Calculated properties

Calculations on Mn2WB4 (space group Immm, No. 71) (double counting: fixed, bands: r2scan, kelvin: 600) with r²SCAN+DMFT at 600 K with a fixed double counting, paramagnetic yield a charge gap of the paramagnetic DMFT solution of 0.0 eV, a long-time local moment from DMFT of 1.28 μB and an instantaneous local moment (DFT+DMFT) of 2.23 μB.

With r²SCAN+rVV10, we obtain for CBi (space group Fmmm) a crystal density of 7.48 g cm⁻³, an energy relative to competing phases of 239 meV per atom, a cohesive energy E_c of 4.89 eV per atom and a density of states at the Fermi level of 0.28 per eV per atom.